Computed values

| compound | symmetry | functional | calculated max. energy gap near E_F [eV] | calculated HOMO-LUMO gap [eV] |
|---|---|---|---|---|
| Zn20S4TeSe15 | P1 | DFT-HSE06 | 2.420 | 2.420 |